First-principles data

MgCu2 [Fd-3m, #227] / DFT (PBEsol) / average DOS within approximately ±0.2 eV of the Fermi level 0.408 states/eV per atom / melting temperature 1175 K; vs experiment: melting point = 800 °C (cooling curves)
ordered TiSe0.25S1.75, freestanding sheet, uniaxially strained by +1.5% along a shortest lattice vector / DFT (PBE) (remark: doubtful: the cells may differ in a second way, such as a distortion that only some of them made, so their differences needn't come from the stated change) / electron affinity χ 5.60 eV
EuZrO2S [P4/mmm, #123] / MACE-MPA-0 (machine-learned potential) / incompressibility 83 GPa
ordered In0.5Al0.5N [P3m1, #156], uniaxial strain ε = +0.75% along [0001] / DFT (PBEsol) / V/N 12.9 A^3/atom
MnBi2Te4 [R-3m, #166], +3% (0001) biaxial strain, out-of-plane dimension fixed / rev-vdW-DF2 / mean nearest-neighbour distance 3.035 Å / minimum first-shell coordination distance d_min of Bi 3.087 Å / distance from bismuth to the furthest atom in its first coordination sphere 3.338 Å
ordered Mg2Sn0.5Ge0.5 [P4/mmm, #123] / DFT (PBEsol) / V/N 23.4 A^3/atom
tantalum heminitride (Ta2N) [I4_1/amd, #141] / DFT-LDA / average DOS within approximately ±0.2 eV of the Fermi level 0.395 states/eV per atom
alpha-zirconium [P6_3/mmc, #194] / r2SCAN meta-GGA / average DOS within approximately ±0.2 eV of the Fermi level 0.844 states/eV per atom / mean magnitude of the group velocity on the Fermi surface 3.418 10⁵ m/s